Mo(110)-(2×1) with 0.5 ML of O in threefold hollow sites, surface Mo atom (bonded to 2 O and 10 Mo, and to O of the adsorbate; 1.1 Å below the adsorbate-free surface's top heavy atom) beside intact adsorbed RuCpEt(CO)2, adsorption density 0.89 nm⁻² by r²SCAN+rVV10 -> shortest bond length Mo-O 2.04 Å, longest bond length Mo-O 2.10 Å, shortest bond length Mo-Mo 2.61 Å, longest bond length Mo-Mo 3.19 Å, bond length Mo-O (to the adsorbate) 2.33 Å
fluorinated m-HfO2(-111) at a coverage of 18.3 F atoms nm⁻², Mo atom (bonded to 2 O and 2 Cl, and to F of the surface) of intact adsorbed MoO2Cl2, adsorption density 0.76 nm⁻² by r²SCAN+rVV10 (remark: the surface is metastable, as it has a lower form; a bond of the surface opens) -> shortest bond length Mo-O 1.66 Å, longest bond length Mo-O 1.75 Å, shortest bond length Mo-Cl 2.22 Å, longest bond length Mo-Cl 2.24 Å, bond length Mo-F (to the surface) 2.34 Å, height above the adsorbate-free surface's top heavy atom 1.3 Å
amorphous InGaZnO4 bearing 6.9 OH groups per square nanometer, Mo atom (in HMoO3; bonded to 3 O, and to O of the surface) of the adsorbed product of the step O-MoO2Cl* + H2O → O-MoO2(OH)* + HCl (earlier: MoO2Cl2 binds at O-H and loses Cl as HCl), adsorption density 0.86 nm⁻² by r²SCAN+rVV10 (remark: one small patch, and a learned potential made the glass; the surface is metastable, as it has a lower form; the product may have lower forms) -> shortest bond length Mo-O 1.70 Å, longest bond length Mo-O 1.83 Å, bond length Mo-O (to the surface) 1.83 Å, height above the adsorbate-free surface's top heavy atom 0.0 Å
dimerized (100) face of Si0.5Ge0.5, each dimer carrying OH on its silicon atom and H on its germanium atom, with the OH groups zigzagging from side to side along the row, Mo atom (in Cl2HMoO2; bonded to 2 O, H and 2 Cl, and to Ge of the surface) of reacted MoO2Cl2 (split into Cl2MoO (on Ge and H) and O (on Ge and Si)), adsorption density 0.82 nm⁻² by r²SCAN+rVV10 (remark: one random arrangement of the alloy; other products may be lower) -> shortest bond length Mo-O 1.66 Å, longest bond length Mo-O 2.20 Å, bond length Mo-H 1.73 Å, shortest bond length Mo-Cl 2.37 Å, longest bond length Mo-Cl 2.40 Å, bond length Mo-Ge (to the surface) 2.63 Å